Task: estimate the HSE06 result for a Ni interstitial defect (Ni$_{i}$) in 4H-silicon carbide (4H, q = +1, 1 unpaired spin(s)) (remark: rough, as its electronic state depends on the k-points).
Answer: nearest-neighbor Ni–Si distance 2.22 angstrom, Ni–Si stretching force constant for the nearest Si atom 8.0 eV/Å², interatomic distance r_Ni–Si (2nd nearest Si) 2.23 angstrom, bond-stretching force constant between nickel and its 2nd closest silicon atom 7.3 eV/Å², 3rd shortest Ni–Si interatomic distance 2.24 angstrom and Ni–Si stretching force constant for the 3rd nearest Si atom 6.1 eV/Å²